Calculated properties

[r2SCAN+U] Cs₃PuCl₇ (space group Cm): valence band edge splitting ΔEv between spin channels = 0.02 eV, fully spin-polarised energy range at the bottom of the conduction band = 1.05 eV
[DFT-r2SCAN] CoIr (space group P4/mmm): magnetic moment per atom = 0.00 Bohr magnetons per atom
[DFT-r2SCAN] FeRuO₄ (space group I4₁md): Weiss temperature θW = -994 K
[DFT-r2SCAN] BaPt₂BiAs (space group P2₁/m): EFG Vzz (Ba) = -5.08 ×10²¹ V/m², EFG asymmetry (Ba) = 0.28, magnitude of the Ba quadrupole coupling constant = 29.0 MHz, highest nuclear quadrupole resonance frequency of barium = 14.7 MHz, EFG Vzz (Bi) = 43.8 ×10²¹ V/m², EFG asymmetry (Bi) = 0.54
[r2SCAN+U] KNa₂PuO₅ (space group Immm): ΔEf = -2.21 eV per atom
[DFT-r2SCAN] Cu₃Ag (space group C2/m): average QTAIM charge of Cu = 0.03 e, average QTAIM charge of Ag = -0.08 e
[DFT-r2SCAN] TaVIrPt (space group Pmmm): ratio of absorption cross-section to particle volume for a small sphere suspended in water at wavelengths of 400 to 700 nm = 9.3 μm²/μm³, ratio of absorption cross-section to particle volume for a small sphere suspended in water at wavelengths of 700 to 1350 nm = 4.5 μm²/μm³
[DFT-r2SCAN] CaAl2Si2O8 (space group P-1): second-order elastic constant C11 = 182 GPa, second-order elastic constant C12 = 58.6 GPa, second-order elastic constant C13 = 58.0 GPa, second-order elastic constant C22 = 212 GPa, second-order elastic constant C23 = 62.5 GPa, second-order elastic constant C33 = 132 GPa
[DFT-r2SCAN] ZrCoIrAl (space group F-43m): ε2 at 3 eV excluding the intraband (Drude) term = 16, ε2 at 5 eV excluding the intraband (Drude) term = 13
[DFT-r2SCAN] Hf₃IrPd₂Al₃ (space group P6̄2m): average Bader volume of Hf = 14.2 Å^3, average Bader volume of Ir = 32.7 Å^3, average Bader volume of Pd = 27.2 Å^3, average Bader volume of Al = 8.6 Å^3
[DFT-r2SCAN] Ir₂PtZn₈ (space group Cmmm): real part of the dielectric function at 633 nm = -8.8, imaginary part of the dielectric function at 633 nm = 18
[r2SCAN+rVV10] Cs₃SbSe₄ (space group Pnma): average QTAIM charge of Cs = 0.80 e, average QTAIM charge of Sb = 1.19 e, average QTAIM charge of Se = -0.90 e